Relaxed structures from a DFT study of these cases:
- a layer of atomic F on the Sc-terminated ScSi(010) surface; axes c < a < b, 10.3 F atoms/nm²
- subsurface interstitial F under the Sc-terminated ScSi(010) surface; axes c < a < b
- inward diffusion of F at the Sc-terminated ScSi(010) surface; axes c < a < b
- outward diffusion of F at the Sc-terminated ScSi(010) surface; axes c < a < b
- the transition state for diffusion of F into the Sc-terminated ScSi(010) surface; axes c < a < b

They can include metastable forms, forms that only their symmetry keeps from distorting, and reference structures, such as a clean host or a free molecule. Many lattices were held, and may come from another functional. Learned potentials proposed many of the starting structures, and made any amorphous part.

A slab (6 F, 24 Sc and 24 Si atoms), relaxed in rev-vdW-DF2 with the first 16 atoms held:
54
Lattice="7.9506 0 0 -3.9753 7.3165 0 0 0 26.1" pbc="T T F"
Sc 1.988 2.744 5.5
Sc 5.963 2.744 5.5
Sc -1.988 6.402 5.5
Sc 1.988 6.402 5.5
Si 0 0.915 6.062
Si 3.975 0.915 6.062
Si 0 4.573 6.062
Si 3.975 4.573 6.062
Si 0 2.744 7.682
Si 3.975 2.744 7.682
Si 0 6.402 7.682
Si 3.975 6.402 7.682
Sc 1.988 0.915 8.244
Sc 5.963 0.915 8.244
Sc -1.988 4.573 8.244
Sc 1.988 4.573 8.244
Sc -0.001 2.75 10.431
Sc 3.974 2.75 10.431
Sc -0.002 6.39 10.431
Sc 3.974 6.39 10.431
Si 1.986 0.912 10.992
Si 5.961 0.911 10.992
Si -1.989 4.57 11.013
Si 1.986 4.57 11.013
Si 1.986 2.749 12.623
Si 5.961 2.749 12.623
Si -1.989 6.39 12.624
Si 1.986 6.39 12.624
Sc -0.002 0.911 13.097
Sc 3.974 0.911 13.097
Sc -0.002 4.569 13.219
Sc 3.973 4.569 13.219
Sc 1.985 2.765 15.432
Sc 5.96 2.765 15.432
Sc -1.99 6.372 15.432
Sc 1.985 6.372 15.432
Si -0.003 0.91 15.735
Si 3.972 0.91 15.735
Si -0.003 4.568 16.033
Si 3.973 4.568 16.033
Si -0.002 2.58 17.408
Si 3.974 2.58 17.408
Si -0.002 6.556 17.409
Si 3.974 6.556 17.409
Sc 1.986 0.912 18.558
Sc 5.961 0.912 18.559
Sc -1.99 4.573 18.947
Sc 1.985 4.573 18.947
F -0.002 4.57 19.598
F 3.973 4.571 19.598
F 1.986 2.629 19.794
F 5.961 2.629 19.794
F -1.989 6.513 19.796
F 1.986 6.513 19.796

A slab (6 F, 24 Sc and 24 Si atoms), relaxed in rev-vdW-DF2 with the first 16 atoms held:
54
Lattice="7.9506 0 0 -3.9753 7.3165 0 0 0 26.1" pbc="T T F"
Sc 1.988 2.744 5.5
Sc 5.963 2.744 5.5
Sc -1.988 6.402 5.5
Sc 1.988 6.402 5.5
Si 0 0.915 6.062
Si 3.975 0.915 6.062
Si 0 4.573 6.062
Si 3.975 4.573 6.062
Si 0 2.744 7.682
Si 3.975 2.744 7.682
Si 0 6.402 7.682
Si 3.975 6.402 7.682
Sc 1.988 0.915 8.244
Sc 5.963 0.915 8.244
Sc -1.988 4.573 8.244
Sc 1.988 4.573 8.244
Sc -0.001 2.731 10.432
Sc 3.973 2.731 10.431
Sc -0.002 6.406 10.432
Sc 3.973 6.406 10.433
Si 1.984 0.908 11.015
Si 5.963 0.909 11.009
Si -1.99 4.571 10.994
Si 1.986 4.568 10.99
Si 1.984 2.732 12.623
Si 5.963 2.732 12.615
Si -1.991 6.405 12.634
Si 1.987 6.404 12.62
Sc -0.001 4.569 13.1
Sc 3.972 4.572 13.106
Sc -0.004 0.906 13.233
Sc 3.975 0.906 13.202
Sc 1.976 2.71 15.418
Sc 5.96 2.743 15.403
Sc 1.999 6.422 15.424
Sc -2 6.412 15.466
Si 3.96 4.584 15.749
Si 0.005 4.598 15.751
Si 3.976 0.934 15.974
Si -0.02 0.863 16.061
Si -0.02 2.876 17.345
Si 4.002 2.909 17.394
Si 0.078 6.328 17.379
Si 3.976 6.152 17.545
Sc 1.817 4.365 18.572
Sc 5.985 1.341 18.688
Sc 2.052 0.897 18.857
Sc -1.486 4.746 18.993
F -0.062 0.914 19.444
F 4.142 0.899 19.504
F 2.057 2.684 19.813
F 5.995 2.988 19.936
F 0.329 4.744 19.982
F -1.91 6.491 19.984

A slab (6 F, 24 Sc and 24 Si atoms), relaxed in rev-vdW-DF2 with the first 16 atoms held:
54
Lattice="7.9506 0 0 -3.9753 7.3165 0 0 0 26.1" pbc="T T F"
Sc 1.988 2.744 5.5
Sc 5.963 2.744 5.5
Sc -1.988 6.402 5.5
Sc 1.988 6.402 5.5
Si 0 0.915 6.062
Si 3.975 0.915 6.062
Si 0 4.573 6.062
Si 3.975 4.573 6.062
Si 0 2.744 7.682
Si 3.975 2.744 7.682
Si 0 6.402 7.682
Si 3.975 6.402 7.682
Sc 1.988 0.915 8.244
Sc 5.963 0.915 8.244
Sc -1.988 4.573 8.244
Sc 1.988 4.573 8.244
Sc -0.003 2.748 10.433
Sc 3.974 2.748 10.433
Sc -0.003 6.395 10.433
Sc 3.974 6.396 10.433
Si 1.986 0.913 10.995
Si 5.961 0.915 10.999
Si -1.99 4.571 11.01
Si 1.985 4.572 11
Si 1.985 2.748 12.61
Si 5.96 2.75 12.631
Si -1.99 6.394 12.623
Si 1.985 6.396 12.61
Sc -0.002 0.916 13.138
Sc 3.973 0.916 13.137
Sc 0.004 4.57 13.204
Sc 3.966 4.57 13.204
Sc 1.984 2.763 15.389
Sc 5.959 2.796 15.447
Sc -1.992 6.346 15.407
Sc 1.984 6.397 15.38
Si -0.004 0.94 15.833
Si 3.971 0.94 15.83
Si 0.026 4.561 15.994
Si 3.942 4.561 15.992
Si 0.026 6.499 17.389
Si 3.939 6.497 17.39
Si 0.066 2.658 17.48
Si 3.902 2.656 17.477
Sc 1.983 0.745 18.264
Sc 5.958 1.109 18.466
Sc 1.978 5.154 18.952
F 0.113 4.711 19.825
F 3.844 4.707 19.821
F 5.957 2.676 19.892
F -1.995 6.78 19.886
F 1.981 6.916 19.931
Sc -1.997 4.708 20.182
F -2.004 4.729 22.01

A slab (6 F, 24 Sc and 24 Si atoms), relaxed in rev-vdW-DF2 with the first 16 atoms held:
54
Lattice="7.9506 0 0 -3.9753 7.3165 0 0 0 26.1" pbc="T T F"
Sc 1.988 2.744 5.5
Sc 5.963 2.744 5.5
Sc -1.988 6.402 5.5
Sc 1.988 6.402 5.5
Si 0 0.915 6.062
Si 3.975 0.915 6.062
Si 0 4.573 6.062
Si 3.975 4.573 6.062
Si 0 2.744 7.682
Si 3.975 2.744 7.682
Si 0 6.402 7.682
Si 3.975 6.402 7.682
Sc 1.988 0.915 8.244
Sc 5.963 0.915 8.244
Sc -1.988 4.573 8.244
Sc 1.988 4.573 8.244
Sc -0.002 2.746 10.444
Sc 3.976 2.745 10.444
Sc -0.008 6.406 10.427
Sc 3.981 6.407 10.427
Si 1.984 0.915 11.009
Si 5.965 0.937 10.985
Si -1.99 4.575 11.018
Si 1.987 4.56 10.979
Si 1.99 6.406 12.515
Si 1.985 2.745 12.61
Si 5.961 2.746 12.645
Si -1.994 6.41 12.64
Sc -0.009 0.92 13.238
Sc 3.98 0.908 13.204
Sc -0.001 4.582 13.19
Sc 3.971 4.584 13.205
Sc 2.011 6.435 15.161
Sc 1.996 2.635 15.368
Sc -1.99 6.333 15.43
Sc 5.976 2.826 15.463
Si 0.156 4.583 15.899
Si 3.84 4.565 15.928
Si 4.024 0.885 15.974
Si -0.069 0.909 16.102
Si 0.256 2.848 17.544
Si 3.886 2.76 17.481
Si 0.773 6.39 17.528
F -2.059 6.021 17.629
Si 3.218 6.338 17.586
Sc 2.084 0.783 18.164
Sc 6.034 1.645 18.656
Sc -1.039 5.031 19.192
F 6.036 3.353 19.863
F -1.624 6.913 19.87
Sc 2.21 5.904 20.073
F 6.046 0.539 20.431
F 0.437 5.05 20.586
F 3.615 5.117 21.005

A slab (6 F, 24 Sc and 24 Si atoms), relaxed in rev-vdW-DF2 with the first 16 atoms held:
54
Lattice="7.9506 0 0 -3.9753 7.3165 0 0 0 26.1" pbc="T T F"
Sc 1.988 2.744 5.5
Sc 5.963 2.744 5.5
Sc -1.988 6.402 5.5
Sc 1.988 6.402 5.5
Si 0 0.915 6.062
Si 3.975 0.915 6.062
Si 0 4.573 6.062
Si 3.975 4.573 6.062
Si 0 2.744 7.682
Si 3.975 2.744 7.682
Si 0 6.402 7.682
Si 3.975 6.402 7.682
Sc 1.988 0.915 8.244
Sc 5.963 0.915 8.244
Sc -1.988 4.573 8.244
Sc 1.988 4.573 8.244
Sc -0.002 2.735 10.442
Sc 3.975 2.755 10.44
Sc -0.002 6.399 10.411
Sc 3.975 6.397 10.452
Si 1.997 0.931 10.99
Si 5.951 0.935 10.992
Si -1.976 4.551 11.002
Si 1.973 4.552 10.993
Si -1.899 6.399 12.534
Si 1.898 6.399 12.523
Si 1.983 2.744 12.645
Si 5.962 2.747 12.666
Sc -0.001 0.889 13.211
Sc 3.972 0.919 13.179
Sc 3.967 4.582 13.233
Sc 0.003 4.573 13.251
F 3.98 6.389 14.417
Sc 1.984 2.775 15.45
Sc -1.991 6.365 15.435
Sc 1.97 6.408 15.39
Sc 5.944 2.819 15.503
Si 3.968 0.948 15.871
Si 0.029 4.583 16.043
Si -0.021 1.072 16.086
Si 3.925 4.489 16.232
Si 0.03 6.521 17.448
Si 3.907 6.499 17.478
Si 3.869 2.588 17.614
Si 0.099 2.77 17.675
Sc 1.962 0.704 18.367
Sc 5.974 1.096 18.567
Sc 1.947 5.106 18.965
Sc -2.017 4.617 19.092
F 3.837 4.636 19.749
F 0.033 4.735 19.786
F 5.929 2.736 19.947
F -2.028 6.58 19.864
F 1.967 6.876 19.994

A slab (6 F, 24 Sc and 24 Si atoms), relaxed in rev-vdW-DF2 with the first 16 atoms held:
54
Lattice="7.9506 0 0 -3.9753 7.3165 0 0 0 26.1" pbc="T T F"
Sc 1.988 2.744 5.5
Sc 5.963 2.744 5.5
Sc -1.988 6.402 5.5
Sc 1.988 6.402 5.5
Si 0 0.915 6.062
Si 3.975 0.915 6.062
Si 0 4.573 6.062
Si 3.975 4.573 6.062
Si 0 2.744 7.682
Si 3.975 2.744 7.682
Si 0 6.402 7.682
Si 3.975 6.402 7.682
Sc 1.988 0.915 8.244
Sc 5.963 0.915 8.244
Sc -1.988 4.573 8.244
Sc 1.988 4.573 8.244
Sc -0.001 2.743 10.413
Sc -0.002 6.407 10.441
Sc 3.975 6.388 10.439
Sc 3.974 2.745 10.452
Si 1.977 0.892 10.993
Si 5.972 0.895 10.991
Si -1.977 4.591 11.001
Si 1.974 4.589 10.993
Si 1.905 2.742 12.528
Si 6.046 2.743 12.535
Si 1.983 6.398 12.644
Si -1.988 6.397 12.662
Sc -0.004 0.913 13.181
Sc 3.977 0.941 13.216
Sc 0.002 4.561 13.237
Sc 3.968 4.559 13.232
F 3.987 2.763 14.436
Sc 1.987 2.742 15.408
Sc 1.986 6.383 15.441
Sc 5.954 2.78 15.475
Sc -2.009 6.325 15.475
Si -0.01 0.939 15.872
Si 0.032 4.522 16
Si 3.97 0.816 16.098
Si 3.925 4.631 16.254
Si 0.103 2.647 17.541
Si 0.046 6.353 17.543
Si 3.916 6.58 17.525
Si 3.892 2.661 17.613
Sc 2.019 0.707 18.371
Sc 5.974 1.11 18.56
Sc -1.916 4.646 19.112
Sc 2.038 5.156 19.084
F 0.175 4.602 19.846
F 3.951 4.712 19.804
F 6.012 2.748 19.929
F -1.949 6.597 19.9
F 1.971 6.931 20.058

A slab (6 F, 24 Sc and 24 Si atoms), relaxed in rev-vdW-DF2 with the first 16 atoms held:
54
Lattice="7.9506 0 0 -3.9753 7.3165 0 0 0 26.1" pbc="T T F"
Sc 1.988 2.744 5.5
Sc 5.963 2.744 5.5
Sc -1.988 6.402 5.5
Sc 1.988 6.402 5.5
Si 0 0.915 6.062
Si 3.975 0.915 6.062
Si 0 4.573 6.062
Si 3.975 4.573 6.062
Si 0 2.744 7.682
Si 3.975 2.744 7.682
Si 0 6.402 7.682
Si 3.975 6.402 7.682
Sc 1.988 0.915 8.244
Sc 5.963 0.915 8.244
Sc -1.988 4.573 8.244
Sc 1.988 4.573 8.244
Sc -0.005 2.76 10.433
Sc 3.976 2.76 10.433
Sc -0.006 6.387 10.431
Sc 3.976 6.387 10.431
Si 5.961 0.879 10.97
Si 1.985 0.953 10.968
Si -1.99 4.572 11.025
Si 1.985 4.573 11.019
Si 5.96 2.647 12.522
Si -1.991 6.499 12.516
Si 1.985 2.75 12.647
Si 1.985 6.397 12.642
Sc -0.003 0.918 13.158
Sc 3.972 0.918 13.157
Sc 0.017 4.57 13.285
Sc 3.951 4.57 13.285
F -1.992 4.568 14.272
Sc 1.983 6.405 15.426
Sc 1.983 2.765 15.451
Sc -1.993 6.34 15.509
Sc 5.958 2.821 15.573
Si -0.005 0.953 15.831
Si 3.97 0.953 15.831
Si 0.124 4.556 16.246
Si 3.842 4.556 16.246
Si 0.054 6.59 17.47
Si 3.909 6.59 17.471
Si 0.091 2.564 17.605
Si 3.871 2.564 17.604
Sc 1.982 0.672 18.434
Sc 5.956 1.032 18.635
Sc 1.981 5.022 18.813
Sc -1.994 4.548 18.974
F 0.074 4.616 19.618
F 3.888 4.616 19.618
F -1.994 6.475 19.847
F 5.956 2.714 19.939
F 1.98 6.756 19.979

A slab (6 F, 24 Sc and 24 Si atoms), relaxed in rev-vdW-DF2 with the first 16 atoms held:
54
Lattice="7.9506 0 0 -3.9753 7.3165 0 0 0 26.1" pbc="T T F"
Sc 1.988 2.744 5.5
Sc 5.963 2.744 5.5
Sc -1.988 6.402 5.5
Sc 1.988 6.402 5.5
Si 0 0.915 6.062
Si 3.975 0.915 6.062
Si 0 4.573 6.062
Si 3.975 4.573 6.062
Si 0 2.744 7.682
Si 3.975 2.744 7.682
Si 0 6.402 7.682
Si 3.975 6.402 7.682
Sc 1.988 0.915 8.244
Sc 5.963 0.915 8.244
Sc -1.988 4.573 8.244
Sc 1.988 4.573 8.244
Sc -0.005 2.734 10.434
Sc 3.976 2.734 10.434
Sc 0 6.412 10.434
Sc 3.971 6.412 10.433
Si 1.986 0.911 11.011
Si 5.96 0.915 11.019
Si 1.985 4.538 10.97
Si -1.99 4.613 10.975
Si 5.96 2.849 12.516
Si 1.985 6.301 12.512
Si 1.985 2.741 12.624
Si -1.99 6.403 12.647
Sc 0.001 4.568 13.213
Sc 3.968 4.568 13.214
Sc 0.007 0.918 13.259
Sc 3.962 0.918 13.259
F 5.958 0.929 14.265
Sc 1.984 2.752 15.404
Sc -1.993 6.346 15.435
Sc 5.958 2.75 15.508
Sc 1.983 6.424 15.476
Si 0.03 4.553 15.932
Si 3.935 4.552 15.937
Si 0.117 0.943 16.141
Si 3.85 0.941 16.143
Si -0.005 6.359 17.523
Si 3.968 6.364 17.524
Si 0.137 2.793 17.62
Si 3.826 2.79 17.623
Sc 1.982 0.747 18.366
Sc 5.959 1.201 18.494
Sc 1.98 5.221 19.221
Sc -1.993 4.784 19.277
F 5.958 2.817 19.91
F 0.109 4.764 20.024
F 3.857 4.766 20.019
F -1.993 6.727 19.989
F 1.98 7.064 20.024

A slab (6 F, 24 Sc and 24 Si atoms), relaxed in rev-vdW-DF2 with the first 16 atoms held:
54
Lattice="7.9506 0 0 -3.9753 7.3165 0 0 0 26.1" pbc="T T F"
Sc 1.988 2.744 5.5
Sc 5.963 2.744 5.5
Sc -1.988 6.402 5.5
Sc 1.988 6.402 5.5
Si 0 0.915 6.062
Si 3.975 0.915 6.062
Si 0 4.573 6.062
Si 3.975 4.573 6.062
Si 0 2.744 7.682
Si 3.975 2.744 7.682
Si 0 6.402 7.682
Si 3.975 6.402 7.682
Sc 1.988 0.915 8.244
Sc 5.963 0.915 8.244
Sc -1.988 4.573 8.244
Sc 1.988 4.573 8.244
Sc -0.002 2.748 10.433
Sc 3.975 2.748 10.433
Sc -0.003 6.396 10.433
Sc 3.975 6.396 10.433
Si 1.986 0.913 10.995
Si 5.961 0.915 10.999
Si -1.989 4.571 11.01
Si 1.986 4.573 11
Si 1.985 2.748 12.61
Si 5.961 2.75 12.631
Si -1.99 6.394 12.624
Si 1.985 6.396 12.61
Sc -0.002 0.917 13.139
Sc 3.973 0.917 13.138
Sc 0.004 4.57 13.203
Sc 3.967 4.57 13.203
Sc 1.985 2.761 15.389
Sc 5.961 2.797 15.447
Sc -1.99 6.346 15.408
Sc 1.985 6.397 15.38
Si -0.003 0.94 15.835
Si 3.973 0.94 15.833
Si 0.028 4.562 15.991
Si 3.942 4.561 15.989
Si 0.031 6.497 17.393
Si 3.938 6.496 17.392
Si 0.07 2.66 17.479
Si 3.902 2.659 17.477
Sc 1.985 0.745 18.261
Sc 5.961 1.121 18.465
Sc 1.984 5.176 18.977
F 0.122 4.718 19.842
F 3.846 4.717 19.839
F 5.96 2.685 19.891
F -1.99 6.782 19.889
F 1.985 6.94 19.942
Sc -1.992 4.716 20.189
F -1.996 4.736 22.016

A slab (6 F, 24 Sc and 24 Si atoms), relaxed in rev-vdW-DF2 with the first 16 atoms held:
54
Lattice="7.9506 0 0 -3.9753 7.3165 0 0 0 26.1" pbc="T T F"
Sc 1.988 2.744 5.5
Sc 5.963 2.744 5.5
Sc -1.988 6.402 5.5
Sc 1.988 6.402 5.5
Si 0 0.915 6.062
Si 3.975 0.915 6.062
Si 0 4.573 6.062
Si 3.975 4.573 6.062
Si 0 2.744 7.682
Si 3.975 2.744 7.682
Si 0 6.402 7.682
Si 3.975 6.402 7.682
Sc 1.988 0.915 8.244
Sc 5.963 0.915 8.244
Sc -1.988 4.573 8.244
Sc 1.988 4.573 8.244
Sc -0.002 2.735 10.427
Sc 3.977 2.745 10.436
Sc -0.002 6.407 10.425
Sc 3.978 6.397 10.437
Si 1.987 0.912 11.006
Si 5.965 0.911 11.003
Si -1.986 4.571 10.993
Si 1.985 4.57 10.989
Si 1.972 2.746 12.617
Si 5.962 2.742 12.625
Si -1.991 6.397 12.631
Si 1.973 6.395 12.617
Sc -0.026 4.57 13.127
Sc -0.002 0.89 13.187
Sc 3.974 0.931 13.167
Sc 3.964 4.567 13.164
F -0.531 4.576 15.147
Sc 2.078 2.718 15.371
Sc 6.077 2.863 15.447
Sc 2.097 6.459 15.379
Sc -1.85 6.299 15.456
Si 0.125 0.933 15.925
Si 4.096 0.934 15.883
Si 3.999 4.592 15.867
Si 1.725 4.523 17.437
Si 3.953 2.753 17.466
Si 4.001 6.403 17.506
Si 0.319 6.513 17.511
Si 0.226 2.693 17.554
Sc 2.14 0.705 18.262
Sc 6.058 1.403 18.511
Sc -1.104 4.874 19.26
F 6.078 3.111 19.818
Sc 2.288 5.658 19.808
F -1.76 6.717 19.881
F 6.182 0.302 20.247
F 0.463 5.004 20.532
F 3.724 4.832 20.685

A slab (6 F, 24 Sc and 24 Si atoms), relaxed in rev-vdW-DF2 with the first 16 atoms held:
54
Lattice="7.9506 0 0 -3.9753 7.3165 0 0 0 26.1" pbc="T T F"
Sc 1.988 2.744 5.5
Sc 5.963 2.744 5.5
Sc -1.988 6.402 5.5
Sc 1.988 6.402 5.5
Si 0 0.915 6.062
Si 3.975 0.915 6.062
Si 0 4.573 6.062
Si 3.975 4.573 6.062
Si 0 2.744 7.682
Si 3.975 2.744 7.682
Si 0 6.402 7.682
Si 3.975 6.402 7.682
Sc 1.988 0.915 8.244
Sc 5.963 0.915 8.244
Sc -1.988 4.573 8.244
Sc 1.988 4.573 8.244
Sc -0.007 2.737 10.429
Sc 3.981 2.737 10.428
Sc -0.003 6.401 10.443
Sc 3.978 6.403 10.442
Si 1.99 0.895 10.989
Si 5.961 0.914 11.011
Si -1.992 4.572 11.017
Si 1.989 4.583 10.982
Si 1.989 2.738 12.53
Si 5.958 2.736 12.644
Si -1.99 6.402 12.644
Si 1.986 6.402 12.608
Sc 0 0.921 13.212
Sc 3.973 0.915 13.238
Sc 0.001 4.558 13.16
Sc 3.968 4.561 13.186
Sc 2.008 2.699 15.201
Sc -1.966 6.357 15.448
Sc 2.009 6.534 15.366
Sc 5.965 2.837 15.464
Si 0.152 4.571 15.845
Si 3.828 4.569 15.906
Si 0.034 0.978 16.012
Si 3.932 0.976 16.086
Si 0.229 6.329 17.44
Si 3.968 6.369 17.45
Si 0.699 2.848 17.581
F 5.841 3.202 17.632
Si 3.168 2.948 17.706
Sc 2.09 0.448 18.389
Sc 6.179 1.22 18.401
Sc -1.121 4.483 19.14
Sc 2.26 5.315 19.504
F 6.332 2.683 19.945
F -1.786 6.312 19.858
F 2.04 7.264 19.998
F 0.497 4.679 20.343
F 3.603 4.747 20.66

A slab (6 F, 24 Sc and 24 Si atoms), relaxed in rev-vdW-DF2 with the first 16 atoms held:
54
Lattice="7.9506 0 0 -3.9753 7.3165 0 0 0 26.1" pbc="T T F"
Sc 1.988 2.744 5.5
Sc 5.963 2.744 5.5
Sc -1.988 6.402 5.5
Sc 1.988 6.402 5.5
Si 0 0.915 6.062
Si 3.975 0.915 6.062
Si 0 4.573 6.062
Si 3.975 4.573 6.062
Si 0 2.744 7.682
Si 3.975 2.744 7.682
Si 0 6.402 7.682
Si 3.975 6.402 7.682
Sc 1.988 0.915 8.244
Sc 5.963 0.915 8.244
Sc -1.988 4.573 8.244
Sc 1.988 4.573 8.244
Sc -0.001 2.735 10.427
Sc 3.978 2.744 10.434
Sc -0.001 6.408 10.425
Sc 3.977 6.399 10.436
Si 1.991 0.911 11.004
Si 5.963 0.91 11.004
Si -1.987 4.573 10.994
Si 1.984 4.573 10.988
Si 1.973 2.746 12.608
Si 5.96 2.742 12.622
Si -1.989 6.4 12.63
Si 1.971 6.397 12.625
Sc -0.026 4.571 13.129
Sc -0.002 0.893 13.174
Sc 3.975 0.932 13.184
Sc 3.963 4.568 13.158
F -0.548 4.575 15.143
Sc 2.093 2.716 15.343
Sc 6.059 2.865 15.444
Sc 2.088 6.469 15.395
Sc -1.84 6.307 15.461
Si 4.095 0.928 15.936
Si 0.133 0.957 15.893
Si 4 4.611 15.852
Si 1.738 4.475 17.396
Si 0.165 2.711 17.526
Si 3.955 2.794 17.471
Si 4.021 6.451 17.475
Si 0.264 6.485 17.564
Sc 2.126 0.816 18.237
Sc 6.04 1.405 18.533
Sc -1.587 5.043 19.4
Sc 2.28 5.643 19.696
F 6.125 3.095 19.88
F -1.808 7.008 19.97
F 6.203 0.257 20.249
F 4.169 5.051 20.181
F 0.323 5.083 20.342

A slab (6 F, 24 Sc and 24 Si atoms), relaxed in rev-vdW-DF2 with the first 16 atoms held:
54
Lattice="7.9506 0 0 -3.9753 7.3165 0 0 0 26.1" pbc="T T F"
Sc 1.988 2.744 5.5
Sc 5.963 2.744 5.5
Sc -1.988 6.402 5.5
Sc 1.988 6.402 5.5
Si 0 0.915 6.062
Si 3.975 0.915 6.062
Si 0 4.573 6.062
Si 3.975 4.573 6.062
Si 0 2.744 7.682
Si 3.975 2.744 7.682
Si 0 6.402 7.682
Si 3.975 6.402 7.682
Sc 1.988 0.915 8.244
Sc 5.963 0.915 8.244
Sc -1.988 4.573 8.244
Sc 1.988 4.573 8.244
Sc -0.002 2.746 10.434
Sc 3.975 2.746 10.434
Sc -0.003 6.395 10.433
Sc 3.975 6.395 10.433
Si 1.986 0.911 10.995
Si 5.961 0.915 10.999
Si -1.989 4.569 11.009
Si 1.986 4.57 10.994
Si 1.986 2.746 12.603
Si 5.961 2.749 12.632
Si -1.989 6.392 12.624
Si 1.986 6.395 12.599
Sc -0.002 0.914 13.148
Sc 3.974 0.914 13.148
Sc 0.006 4.569 13.202
Sc 3.966 4.569 13.202
Sc 1.986 2.739 15.373
Sc -1.99 6.329 15.415
Sc 1.985 6.404 15.355
Sc 5.961 2.814 15.458
Si -0.009 0.935 15.846
Si 3.979 0.935 15.846
Si 0.062 4.559 15.978
Si 3.909 4.559 15.978
Si 0.075 6.497 17.398
Si 3.896 6.496 17.398
Si 0.096 2.65 17.482
Si 3.876 2.65 17.482
F -1.988 4.614 18.191
Sc 1.985 0.721 18.272
Sc 5.961 1.14 18.493
Sc 1.986 5.216 19.07
Sc -1.989 4.698 20
F -1.991 6.791 20
F 1.986 6.987 20.012
F 5.963 2.66 20.098
F 0.139 4.753 20.09
F 3.834 4.752 20.088
